[r²SCAN+rVV10] dried a-SiO2 with strained, exposed Si atoms and 1.4 free OH groups per nm², C atom (in C5HF6O2; bonded to 3 F and C; C-F 1.33 to 1.35 Å, C-C 1.52 Å) of reacted hexafluoroacetylacetone (enol) (split into C5HF6O2 (on Si) and H (on O)), coverage 0.69 per nm² (remark: one small patch, and a learned potential made the glass; the surface is metastable, as it has a lower form; other products may be lower): height above the adsorbate-free surface's top heavy atom = 0.4 Å
[r²SCAN+rVV10] clean α-Al2O3(0001) surface, F atom (bonded to Cl; F-Cl 1.59 Å) of intact adsorbed ClF3, coverage 0.73 per nm² (remark: at best metastable, as a reacted form is lower): height above the adsorbate-free surface's top heavy atom = 2.4 Å
[r²SCAN+rVV10] O-covered Mo(110) (0.50 ML, threefold sites, 2×1), F atom (bonded to Mo; F-Mo 1.84 Å; one of 2 alike) of intact adsorbed MoF6, coverage 0.89 per nm² (remark: partly dissociated, with a bond stretched by over 18%; at best metastable, as a reacted form is lower; a bond of the surface opens): height above the adsorbate-free surface's top heavy atom = 3.4 Å
[r²SCAN+rVV10] pristine am-InGaZnO4 surface, C atom (bonded to 3 F and C; C-F 1.33 to 1.39 Å, C-C 1.51 Å) of intact adsorbed hexafluoroacetylacetone (enol), coverage 0.86 per nm² (remark: one small patch, and a learned potential made the glass; at best metastable, as a reacted form is lower; a bond of the surface opens): height above the adsorbate-free surface's top heavy atom = 1.5 Å
[r²SCAN+rVV10] bare (001) surface of monoclinic HfO2, O atom (in O2; bonded to O, and to 2 Hf of the surface; O-O 1.40 Å, O-surface Hf 2.23 to 2.67 Å) of reacted O3 (split into O2 (on Hf) and O (on Hf and O)), coverage 0.95 per nm² (remark: the surface is metastable, as it has a lower form; other products may be lower): height above the adsorbate-free surface's top heavy atom = -0.4 Å
[r²SCAN+rVV10] H-terminated Si(100)-(2×1) (one H per dimer atom), F atom (bonded to Ta; F-Ta 1.87 Å; one of 4 alike) of intact adsorbed TaF5, coverage 0.85 per nm²: height above the adsorbate-free surface's top heavy atom = 3.4 Å
[r²SCAN+rVV10] bare RuAl(110), Cl atom (bonded to W, and to Ru of the surface; Cl-W 2.42 Å, Cl-surface Ru 2.44 Å) of intact adsorbed WOCl4, coverage 1.00 per nm² (remark: at best metastable, as a reacted form is lower): height above the adsorbate-free surface's top heavy atom = 2.6 Å
[r²SCAN+rVV10] bare (111)-oriented iridium surface, C atom (bonded to O and 2 C, and to Ir of the surface; C-O 1.40 Å, C-C 1.44 to 1.52 Å, C-surface Ir 2.12 Å) of intact adsorbed hexafluoroacetylacetone (enol), coverage 0.98 per nm²: height above the adsorbate-free surface's top heavy atom = 2.2 Å